| crystal | system | theory | remark | energy difference ΔE from the initial state, evaluated at s = 0.14 Å [meV per 4-atom cell] | energy difference ΔE from the initial state, evaluated at s = 0.26 Å [meV per 4-atom cell] | energy difference ΔE from the initial state, evaluated at s = 0.41 Å [meV per 4-atom cell] | energy difference ΔE from the initial state, evaluated at s = 0.55 Å [meV per 4-atom cell] | energy difference ΔE from the initial state, evaluated at s = 0.71 Å [meV per 4-atom cell] |
|---|---|---|---|---|---|---|---|---|
| single-layer SnS with the SnS structure | at -2% strain along the zigzag axis with the other axis held, uniform polarization reversal at fixed lattice, s is the path length over all atoms | r²SCAN+rVV10 | not checked against measurements | 22.1 | 65.2 | 95.1 | 82.0 | 71.5 |